Computed values

r2SCAN meta-GGA predicts that CoCrSb2 (P-3m1) has a maximum magnetic moment on an individual atom of 3.18 μB, a saturation magnetization of 0.54 T, a magnitude of the spin polarization at the Fermi level of 44 % and a magnetic energy difference ΔE = E_other − EFM (lowest-energy other order) of 41 meV per magnetic atom. r2SCAN+U predicts that RbNiFeF7 (Pc) has a V/N of 13.7 A^3/atom. the Bethe-Salpeter equation (on r2SCAN's bands) predicts that RbPb2ClF4 (P4/mmm) has a lowest singlet exciton binding energy from the Bethe–Salpeter equation of 0.577 eV, an energy of the first bright exciton relative to the lowest singlet exciton of 0.000 meV, a total oscillator strength per unit volume of the lowest-energy bright exciton of 0.27 per nm³, a first bright exciton's oscillator strength in its most strongly absorbed polarisation of 0.8 per nm³ and a singlet–triplet exchange splitting of the lowest exciton of 208.6 meV. r2SCAN meta-GGA gives Co3FeMn2Sb3 (Imm2) a computed energy gap of 0.00 eV. vdW-DF3-opt2 gives IrBi3S6 (R3) a V/N of 24.1 A^3/atom. r2SCAN meta-GGA predicts that AlCo5Fe2 (I4/mmm) has a V/N of 11.4 A^3/atom. r2SCAN meta-GGA predicts that Sn2GaKS6 (P1) has a V/N of 27.0 A^3/atom. GGA-PBEsol gives BiAgOI2 (P2_1/m) a V/N of 25.8 A^3/atom.